Computed values

| crystal | symmetry | case | method | remark | result |
|---|---|---|---|---|---|
| triclinic Al3Ga3P5As | P1, no. 1 | - | r2SCAN+D3(BJ)-ATM | - | me* 0.42 m_e |
| CuAl2-type FeGe2 | - | germanium-site antimony (Sb_Ge), 1/16 substitution | DFT (LDA) | - | near-Fermi-level density of states (DOS, window half-width ≈ 0.4 eV) 0.568 states/eV per atom; spin polarization P close to the Fermi level -19.50 %; total magnetization of the cell 11.39 μ_B; highest spin magnetic moment among all atomic sites 1.645 μ_B |
| rhombohedral TlSnCl3 | R-3, no. 148 | neutral tin monovacancy (V_Sn), 30 atoms per supercell | hybrid DFT (HSE06) | - | calculated largest gap near EF 2.790 eV; calculated HOMO-LUMO gap 2.790 eV |
| orthorhombic BaGa2Si2 | Cmcm, no. 63 | (100) face, 8.5 Å slab | DFT (PBEsol) | - | near-Fermi-level density of states (DOS, window half-width ≈ 0.2 eV) 0.310 states/eV per atom |
| monoclinic Mg2Sn3O8 | C2/m, no. 12 | - | MS2 | doubtful: it includes the strain energy of another functional's geometry | ΔHf -2.03 eV per atom |
| cubic YSc7 | Fm-3m, no. 225 | yttrium-site zirconium (Zr_Y), 1/4 substitution | TM | doubtful: it includes the strain energy of another functional's geometry | substitution energy E_sub -0.23 eV |
| rhombohedral La2Rh3Ge | R-3m, no. 166 | neutral germanium monovacancy (V_Ge), vs. pure elements, 24 atoms/cell | DFT (PBEsol) | - | ΔEf 3.10 eV |
| MnFe5Al6 | Cmmm | - | DFT (PBEsol) | without LO-TO splitting | maximum zone-center phonon frequency (no LO-TO splitting) 392 cm^-1 |
| KHSe3 | P-1 | (100) surface, 12.6 Å film | DFT (LDA) | - | IP 4.87 eV |
| cubic SrCaSi | F-43m, no. 216 | (110) face, 5.2 Å slab | DFT (r2SCAN) | - | surface energy γ 0.62 J m⁻² |
| NbNi3 | P63/mmc | (0001) surface, 6.4 Å film | DFT (PBEsol) | - | surface energy γ 2.40 J m⁻² |
| monoclinic Pd3Zn2O8 | C2/m, no. 12 | - | HISS | - | calculated lowest direct bandgap 3.675 eV; mh* (harmonic average over directions) 3.755 m_e |
| monoclinic Ga2Al2NP3 | Pm, no. 6 | nitrogen-site oxygen (O_N) (next to 2 Al and 2 Ga), 1/4 substitution | DFT (r2SCAN) | - | calculated largest gap near EF 0.842 eV; calculated HOMO-LUMO gap 0.000 eV |
| kappa-phase Zr9Mo4O3 | - | - | DFT (PBEsol) | - | bulk modulus B 170 GPa |
| orthorhombic FeB | Pnma, no. 62 | (001) face, 7.9 Å slab | CHGNet 0.3.0 (machine-learned potential) | - | surface energy γ 1.66 J m⁻² |
| rhombohedral MnFeBr4 | R-3m, no. 166 | bromine-site selenium (Se_Br) (next to 3 Mn), 1/16 substitution | r2SCAN+rVV10 | doubtful: the cells may be in different spin or electronic states, so their differences needn't come from the stated change | near-Fermi-level density of states (DOS, window half-width ≈ 0.4 eV) 0.390 states/eV per atom |
| wurtsalt ZnZrN2 | - | nitrogen-site phosphorus (P_N) (6-fold site), 1/18 substitution | hybrid DFT (HSE06) | - | lattice constant a 3.304 angstrom; c 5.322 angstrom; average of the 6 shortest interatomic distances from the doping site 2.471 angstrom; relative change in volume per atom 2.706 % |
| tetragonal LaAgOSe | P4/nmm, no. 129 | silver-site cadmium (Cd_Ag), 1/8 substitution | BEEF-vdW | - | substitution energy E_sub 0.69 eV |
| triclinic ordered Li3PTe1.5Se2.5 | P1, no. 1 | - | DFT (r2SCAN) | - | ΔHf -0.78 eV per atom |
| InAlTe3 | Cmc21 | - | MACE-MPA-0+D3(BJ) (machine-learned potential) | - | Voigt–Reuss–Hill shear modulus 8.55 GPa; polycrystalline Young's modulus (Hill) 22.93 GPa; largest normal-mode wavenumber at the simulation cell's Brillouin-zone center 322.3 cm^-1; νH 0.341 |
| PtNi2B | Cmcm | neutral O interstitial, 24-atom cell | DFT (PBEsol) | - | near-Fermi-level density of states (DOS, window half-width ≈ 0.4 eV) 0.677 states/eV per atom |
| B20 PtAl | P213, no. 198 | aluminum-site magnesium (Mg_Al), 6.25% Mg-doped | SCAN+rVV10 | - | near-Fermi-level density of states (DOS, window half-width ≈ 0.4 eV) 0.275 states/eV per atom |
| InSn2Sb | I-42d | - | DFT (PBEsol) | - | near-Fermi-level density of states (DOS, window half-width ≈ 0.2 eV) 0.062 states/eV per atom |
| monoclinic Fe3PdPt3Ni2 | Cm, no. 8 | - | DFT (PBEsol) | - | near-Fermi-level density of states (DOS, window half-width ≈ 0.4 eV) 0.958 states/eV per atom; spin polarization P close to the Fermi level -34.90 %; highest spin magnetic moment among all atomic sites 2.983 μ_B; mixing energy relative to Fe3Pt4Ni2 and Fe3Pd4Ni2 in the C2/m structure 2.403 meV atom⁻¹ |